Calculated properties

Q: What does r2SCAN give for Ba3BiN [P63/mmc, No. 194] (temperature: 300)?
A: The lattice thermal conductivity along the c axis at 300 K (BTE, r2SCAN) is 2.31 W/(m·K).